{"compound": "orthorhombic Ti5Cu4B8", "space_group": "Immm, #71", "method": "r2SCAN, quasi-harmonic to first order", "mean Grüneisen parameter at 300 K by r2SCAN": 1.57, "thermal pressure coefficient at 300 K by r2SCAN [MPa/K]": 4.66}
{"compound": "Ag2Sc3AsTe4", "space_group": "R-3m", "method": "r2SCAN+rVV10, quasi-harmonic to first order", "mean Grüneisen parameter at 300 K by r2SCAN": 2.08}
{"compound": "rhombohedral MgPdF6", "space_group": "R-3, #148", "method": "r2SCAN, quasi-harmonic to first order", "mean Grüneisen parameter at 300 K by r2SCAN": 0.73, "thermal pressure coefficient at 300 K by r2SCAN [MPa/K]": 1.98}